DFT results

MgZn₃Se₄ (No. 215), Ta interstitial (Taᵢ), ordered alloy, at the chemical-potential limit that minimizes the defect formation energy, μ_Ta = -0.06 eV referenced to the element by r²SCAN with HSE06 band edges (remark: a lower state may be missing; not checked against measurements) => E_form at the VBM (q = +2) 0.87 eV, E_form at the VBM (q = +1) 2.83 eV, E_form at the VBM (q = 0) 5.36 eV, E_form at the VBM (q = -1) 7.80 eV, ΔHf (EF = E_VBM + Eg/2) 3.51 eV
near-interface Al_In plus F in an a-HfO₂/a-In₂O₃ stack, 3.0 angstroms inside the In₂O₃ (amorphous) from interface 1 by DFT (r2SCAN) (remark: one site in one model; includes a wider rearrangement of the stack; not checked against measurements) => F binding energy with EF at midgap of a-In₂O₃ (free-atom reference, positive = bound) 3.50 eV, fluorine binding energy (positive when bound, relative to the free atom) for EF at the bottom of the conduction band of amorphous In₂O₃ 4.41 eV
zinc-blende boron nitride, substitutional Fe on the B site (Fe_B), N↑ − N↓ equivalent to 4 μB at q = +1 and 5 μB at q = 0, higher-lying local minimum at q = +1 by DD-r²SCAN (remark: a lower electronic state was found) => (+/0) donor level above the valence band 0.68 eV, donor ionization energy (+/0) 6.00 eV
amorphous indium-gallium oxide (1:2 In:Ga), In atom (bonded to 6 O; to 5 O without the defect; 3.02 Å from the defect) at an O vacancy with two H 3.5 and 4.1 Å away (charge 0; as two H on metals; the missing O was bonded to 1 In and 2 Ga; the metals nearest to the vacant site are Ga at 2.0 Å, In at 2.0 Å, Ga at 2.3 Å, In at 3.0 Å and In at 3.5 Å) by LAK on r²SCAN geometries (remark: such values missed their lab check, which had only other elements; a learned potential made the glass) => C_Q (e²qQ/h) of ¹¹⁵In -168 MHz